Simulation summary

LDA gives Cu3TaS3Te (R3m) a harmonic average of the effective mass of holes over crystal directions of 0.540 m₀, a G_H of 30.94 GPa, a VRH Young's modulus of 77.00 GPa, an elastic stiffness coefficient c11 of 84.42 GPa and an elastic stiffness coefficient c12 of 24.96 GPa.
r2SCAN predicts that La4Mg3Ga (R-3m) (under 1 GPa pressure) has a near-Fermi-level density of states (DOS, window half-width ≈ 0.2 eV) of 1.011 states/eV per atom.
r2SCAN gives LaNbS4 (I4_1/a) a low-frequency dielectric constant of 21.
HSE06 predicts that LaScTa2O8 (C2) (at the lattice parameters of LaLuTa2O8) has a lowest Γ-point phonon frequency excluding acoustic modes (imaginary reported as negative) of 74.24 cm-1.
HSE06+D3(BJ) gives N2O (Pnma) (remark: without LO-TO splitting) a maximum zone-center phonon frequency (no LO-TO splitting) of 2403 cm-1.
PET-OMAD-S+D3(BJ) (machine-learned potential) gives ordered Si0.75Ge0.25SSe (P1) a formation energy from the elements of -0.5 eV per atom.
HSE06 predicts that SrCoRuGe2 (I-4m2) has a near-Fermi-level density of states (DOS, window half-width ≈ 0.2 eV) of 0.307 states/eV per atom, a G_H of 62.61 GPa, a VRH Young's modulus of 148.9 GPa, an elastic stiffness coefficient c11 of 211.3 GPa, an elastic stiffness coefficient c12 of 46.34 GPa and an elastic stiffness coefficient c13 of 40.71 GPa.
PBEsol gives Mg3Sc4Rh (P4/mmm) (remark: without LO-TO splitting) a maximum zone-center phonon frequency (no LO-TO splitting) of 270 cm-1.
rMS-RPBEl gives rhombohedral PbZrO3 (R3m) a computed energy gap of 3.3 eV.
PBEsol gives CsBeBrCl2 (Cc) ([100] axis strained by +2.4%, remaining dimensions unchanged) a strain energy E_s of 1.175 meV per atom and a tension-positive uniaxial stress of 0.487 GPa.
PBEsol gives ZnSiN2 (R-3m) a B_0 of 251 GPa.
PBEsol predicts that B2PSb (R3m) (ε_biax = +3% in the (0001) plane) has a volume per atom of 15 Å^3/atom.
DSH predicts that Li2Ba2ZrS5 (C2/m) has a computed energy gap of 2.5 eV.
SevenNet-0 (machine-learned potential) predicts that MgCuO2 (Cmme) (uniaxial strain ε = +3% along [010]) has a strain energy E_s of 4.136 meV per atom and a tension-positive uniaxial stress of 4.279 GPa.
LDA gives D019 YAl3 (P6_3/mmc) a near-Fermi-level density of states (DOS, window half-width ≈ 0.2 eV) of 0.340 states/eV per atom.
PBEsol gives Si4C3Ge (I-42m) (uniaxial strain ε = +0.8% along [001]) a computed energy gap of 0.0 eV.